Computed values

r2SCAN predicts that a (110) slab of Pd₄ZrCa₃ (No. 123) (12.0-Å-thick slab) (remark: doubtful) has a D(E) averaged from about 0.2 eV below to about 0.2 eV above E_F of 0.521 states/eV per atom.

r2SCAN+D3(BJ) gives a neutral niobium-site vacancy (VNb) (site 1 of 4) in RuNb₁₅ (No. 221) (32 atoms per supercell) a D(E) averaged from about 0.4 eV below to about 0.4 eV above E_F of 1.131 states/eV per atom.

PBEsol predicts that a neutral Ho vacancy in HoVO4 (I41/amd) (36-atom cell) has a total spin magnetic moment of the cell of 23 Bohr magnetons and a highest spin moment of any atom of 4.050 Bohr magnetons.

r2SCAN predicts that Ru₂CaSiP (No. 42) has a D(E) averaged from about 0.4 eV below to about 0.4 eV above E_F of 0.425 states/eV per atom.

SevenNet-0+D3(BJ) (machine-learned potential) gives Rb3Te2Se (P3) (remark: doubtful: it relaxed to a cell whose proportions differ from the given one's by over 8%) a heat of formation of -0.91 eV per atom.

HSE06 predicts that a (101̄1) slab of Ba₂SeH₂ (No. 164) (17.3-Å-thick slab) has an IP of 3.39 eV.

HISS predicts that C substituting for N (site 2 of 7) in HfZr4Ti2N7 (R3m) (14.3% C) has a D(E) averaged from about 0.4 eV below to about 0.4 eV above E_F of 0.281 states/eV per atom.

PET-MAD-S 1.6 (machine-learned potential) gives MgYSc (P4/nmm) a bulk modulus K of 42 GPa.

HISS predicts that a (101) slab of PtIr₅ (No. 123) (10.6-Å-thick slab) has a calculated band gap E_g of 0.00 eV.

SevenNet-0 (machine-learned potential) gives NiCo₃W₃NbGe₄ (No. 6) a volume per atom of 13.9 Å^3/atom.

HSEsol predicts that a (100) slab of Ru₂SrSiP (No. 107) (6.2-Å-thick slab) has a D(E) averaged from about 0.2 eV below to about 0.2 eV above E_F of 0.362 states/eV per atom.

SOGGA11 predicts that a neutral Ge vacancy (9-fold site) in Ca5Ge3H (I4/mcm) (36-atom cell) has a D(E) averaged from about 0.4 eV below to about 0.4 eV above E_F of 0.420 states/eV per atom.

r2SCAN predicts that a film, in (101) orientation, of Al₃Fe₂Mn (~8 Å slab cut parallel to the {310} planes of the cubic parent structure) (remark: doubtful) has a D(E) averaged from about 0.2 eV below to about 0.2 eV above E_F of 0.497 states/eV per atom, a DOS spin polarization near E_F of -8.41 % and a highest spin moment of any atom of 3.483 Bohr magnetons.

r2SCAN+D3(BJ)+SOC predicts that NaFr₂AsBr₆ (No. 225) (remark: doubtful: it includes the strain energy of another functional's geometry) has a heat of formation of -1.56 eV per atom.

PBEsol predicts that a (112̄0) slab of CoSb₂O₆ (No. 162) (10.4-Å-thick slab) (remark: not the ground state) has an electron work function of 6.05 eV.

AM05 predicts that Rh₅VMg₂B₂ (No. 127) has a D(E) averaged from about 0.4 eV below to about 0.4 eV above E_F of 0.414 states/eV per atom, a DOS spin polarization near E_F of 15.18 % and a highest spin moment of any atom of 0.431 Bohr magnetons.